Within DFT (r2SCAN), Nb5RuPt4 (P4/mmm) is found to have a maximum ρλ over the transport axes of 20.4 ×10⁻¹⁶ Ω m².